First-principles data

We ran a search for hops corrected in HSE06 (with a learned potential, which alone relaxed some or all structures) on Pt2Mo-type VNi₂ (ion: Ni, by: vacancy, directions: 1) and found that its E_m(V_Ni) along the lowest-barrier path (HSE06) is 1.11 eV.